DFT results

We ran HSE12+SOC on CdHg3S3Te (R3m, No. 160) and found that its calculated band gap is 0.67 eV.